DFT results

Crystal; Case; Functional; Remark; Activation free energy at 25 °C (largest rise from the reactants or any earlier minimum) [kJ mol⁻¹]; Base-10 logarithm of the per-bond Eyring rate in s⁻¹ at 25 °C and an etchant concentration of 1 mol L⁻¹
aqueous cleavage of the Si-Si bond of Si(OH)3-SiH2BH3⁻ (a cluster model of boron-doped silicon) by F⁻; extra explicit waters: 3, etchant: 1 M, mechanism: associative; r²SCAN-D4/SMD//B3LYP-D4; "this method missed its lab check; continuum solvation is poor at so high a charge"; 105.6; -5.7